Simulation summary

r²SCAN+rVV10 run on 2H-CuScO2 (P63/mmc) finished: asymmetry η of the gradient at Sc = 0.00, quadrupole coupling of ⁴⁵Sc = 19.99 MHz